Computed values

Be9Sb2SiTe8 (space group Pmm2, no. 25) / r²SCAN+rVV10 / lattice thermal conductivity in its best direction at 300 K by the Boltzmann equation in r2SCAN: 43.71 W/(m K) / rise in the lattice thermal conductivity in r2SCAN with dispersion forces at 300 K with one isotope of each element: 35.9 %
2H-VS2 (space group P63/mmc) / r²SCAN+rVV10 / shear modulus: 29 GPa / Young's modulus: 73 GPa
MgBe2Cl6 (space group Pbcn) / HSE06 / net moment: 0.0 μB per atom
Sr4Re6O19 (space group Pn-3) / r²SCAN / volume: 14 Å³ per atom
GaSi2Se (space group P-3m1, no. 164) / Boltzmann equation in r²SCAN+rVV10 / share of the lattice thermal conductivity that is tunnelling between modes at 300 K by the Boltzmann equation in r2SCAN: 0.34 % / ratio of the lattice thermal conductivity in r2SCAN with dispersion forces at 300 K in the best direction to that in the worst: 20.1 / lattice thermal conductivity in its worst direction at 300 K by the Boltzmann equation in r2SCAN: 1.85 W/(m K) / mean width of the phonons, as a share of their frequency, in r2SCAN with dispersion forces at 300 K: 0.6 % / mean lattice thermal conductivity at 300 K by the Boltzmann equation in r2SCAN: 25.44 W/(m K)
W2CuAl5 (space group P-4m2, no. 115), gap: HSE06, wavelength: 365, period: 100, width: 30, height: 150 / an index that was given by hand (remark: with an index that was given by hand) / wire-grid transmittance at 365 nm: 58 % / film's refractive index n at 365 nm: 4.00 / film's extinction coefficient k at 365 nm: 2.50
Ta3Ir4Al (space group P4/mmm, no. 123) / r²SCAN, quasi-harmonic to first order / mean linear thermal expansion at 300 K by r2SCAN: 7.4 10⁻⁶/K / mean linear thermal expansion from 300 to 1000 K by r2SCAN: 7.7 10⁻⁶/K / mean Grüneisen parameter at 300 K by r2SCAN: 2.38 / thermal pressure coefficient at 300 K by r2SCAN: 6.21 MPa/K
MgNi(BO3)2 (space group R-3, no. 148) / r²SCAN+U / net moment: 0.0 μB per atom
CuAl2GeSiAs5 (space group C2) / HSE06 / energy of formation: -0.3 eV per atom
Ca2LaGa3O8 (space group Pmc2_1, no. 26) / HSE06 / net moment: 0.0 μB per atom
KAu8Ga14 (space group I4/mmm, no. 139) / r²SCAN+rVV10 / highest plasma frequency of any direction: 6.15 eV / difference between the highest and the lowest plasma frequency: 2.65 eV
Sr3FeVReO9 (space group P63mc) / r²SCAN / width of the hyperbolic range of photon energy: 0.00 eV / chroma C*: 4 / lightness L*: 46 / redness a*: -4 / yellowness b*: 1 / least plasma energy over polarisations: 0.11 eV